Sr2PtO4 (Imma) by PBEsol => electron effective mass m* 1.33 m₀
Rb₆OTe₂ (P-3m1), in the unit cell of Cs₆OTe₂ by r²SCAN => mean electronic dielectric constant ε_∞ 3.625, orientationally averaged refractive index in the long-wavelength limit 1.904
Ti₄GaGe (P-6m2) by PBEsol => volume per atom 15.4 A^3/atom
CsNaI2 (P4/nmm) by r²SCAN (remark: without LO-TO splitting) => highest phonon wavenumber at q = 0 (without LO–TO splitting) 184 cm-1